Q: What does PBEsol give for a TiMnFeCo(1 1 0) slab (F-43m, no. 216) (film 4.0 angstroms in thickness) (remark: doubtful)?
A: The N(E) within ~0.2 eV of EF is 1.176 states/eV per atom, the spin polarization near the Fermi level is 8.65 % and the largest local magnetic moment (spin contribution) is 2.702 μB.

Q: What does PET-OMat-S+D3(BJ) (machine-learned potential) give for Zn substituting for In in wolframite InTaO4 (P2/c) (1 in 4)?
A: The substitutional energy is 2.43 eV.

Q: What does optPBE-vdW give for Cs_i (q = 0) in CsKCdSn (Amm2, no. 38) (cell size N_atoms = 32)?
A: The computed maximum gap around the Fermi energy is 0.294 eV and the computed gap between the highest occupied and lowest unoccupied levels is 0.000 eV.

Q: What does r2SCAN+rVV10 give for Nb2Co2GaSb (I-42d, no. 122)?
A: The harmonic mean of the directional hole effective masses is 0.567 mₑ.

Q: What does HSE06 give for an YScCSe(11-20) slab (R3m, no. 160) (film 3.6 angstroms in thickness)?
A: The computed bandgap is 1.99 eV.

Q: What does r2SCAN+SOC give for an IrSn4(0 1 0) slab (Ccce, no. 68) (film 17.2 angstroms in thickness)?
A: The workfunction is 4.44 eV.

Task: estimate the BEEF-vdW result for Li2BaSrBi2 (P-3m1).
Answer: computed smallest direct gap 0.743 eV

Q: What does PBEsol+D3(BJ) give for CuAlSTe (I212121)?
A: The computed maximum gap around the Fermi energy is 0.712 eV and the computed gap between the highest occupied and lowest unoccupied levels is 0.712 eV.